With r²SCAN, we obtain for HoMn2Al2C [P4/mmm] a volume of 14.2 Å³ per atom.